[r2SCAN] hydroxylated monoclinic HfO2(-111) surface (terminal OH 2.3 nm⁻², bridging OH 2.3 nm⁻²) after OH-to-Br substitution of 3.1 nm⁻², recoil ejection of HfBr from the surface, kick along the outward normal to the group HfBr as a whole with ligands that it shared with its neighbours, which has 5 Hf-O, 1 Hf-Br and 1 Br-Hf bonds to the surface and whose Hf lies 2.05 Å below the highest atom, 1.31 nm² cell at 0 K: mean length of its Hf–O bonds with the surface prior to the kick = 2.11 angstrom, Hf–Br bond length to the surface before the recoil = 3.17 angstrom, Br–Hf bond length to the surface before the recoil = 2.82 angstrom, intragroup Hf-Br bond length before the kick = 2.67 angstrom, net charge of the group from Bader analysis before the impulse = 1.95 e, pre-kick Bader charge of the kicked Hf = 2.58 e